Mo(NH)(PF₃)₃* → Mo(NH)(PF₃)₂* + PF₃* on the Mo/N-terminated β-Mo₂N(001) surface; rev-vdW-DF2 (remark: this method missed its lab check; only an estimate, as no saddle converged); intrinsic activation energy of the surface step, from the adsorbed reactant: 0.01 eV